DFT results

Within transition-state theory on r2SCAN+rVV10 with PBEsol's prefactor, a single Rh adatom at an A-type step on Rh(111) with Sb in every other edge site (remark: this method missed its lab check on barriers; the adatom is metastable, as it's lower once it enters or rearranges the surface; the slab's magnetism may be an artefact; the added element's arrangement is assumed; only a scale, as the barrier is under 3 kT) is found to have a terrace site-to-site jump frequency per path at 250 °C of 1.6e+11 s⁻¹ and a terrace site-to-site jump frequency per path at 400 °C of 2.8e+11 s⁻¹.
Within transition-state theory on PBEsol with r2SCAN+rVV10's prefactor, a stepped Cu(100) surface with a single Ir adatom at a close-packed step (remark: the same calculation in r2SCAN+rVV10 missed its lab check on barriers; the adatom is metastable, as it's lower once it enters or rearranges the surface) is found to have a terrace site-to-site jump frequency per path at 25 °C of 1.2e-08 s⁻¹, a terrace site-to-site jump frequency per path at 100 °C of 0.00015 s⁻¹, a terrace site-to-site jump frequency per path at 250 °C of 6.9 s⁻¹ and a terrace site-to-site jump frequency per path at 400 °C of 2700 s⁻¹.